DFT results

a silicon dangling bond back-bonded to three carbon atoms near the interface of SiO$_{2}$ with the (11$\bar{2}$0) face of 4H-SiC (0.8 Å into the 4H-SiC from interface 2) was studied in HSE06 (remark: one site in one model; this method failed its lab check), where its E$_{vert}$(+1 → 0) − E$_{V}$ in 4H-SiC equals 2.44 eV, its energy gained by relaxing the defect in charge state 0 from the geometry of charge state +1 equals 0.75 eV, its E$_{vert}$(0 → +1) − E$_{V}$ in 4H-SiC equals 0.81 eV, its energy gained by relaxing the defect in charge state +1 from the geometry of charge state 0 equals 0.88 eV and its 1D configuration coordinate offset ΔQ, charge states +1/0 equals 1.8 amu^½ Å.

a carbon dangling bond back-bonded to three silicon atoms near the interface of Al$_{2}$O$_{3}$ with the (0001) face of 4H-SiC (1.0 Å into the 4H-SiC from interface 2, the C face, (000-1), of 4H-SiC against Al2O3) was studied in HSE06 (remark: one site in one model; this method failed its lab check), where its E$_{vert}$(0 → -1) − E$_{V}$ in 4H-SiC equals 2.06 eV, its energy gained by relaxing the defect in charge state -1 from the geometry of charge state 0 equals 0.66 eV, its E$_{vert}$(-1 → 0) − E$_{V}$ in 4H-SiC equals 0.73 eV, its energy gained by relaxing the defect in charge state 0 from the geometry of charge state -1 equals 0.66 eV and its 1D configuration coordinate offset ΔQ, charge states 0/-1 equals 1.5 amu^½ Å.